* ZnIn2Te4 (space group I-4), anion: Te: rev-vdW-DF2 energy of hydrolysis to H2Te 0.23 eV per H₂O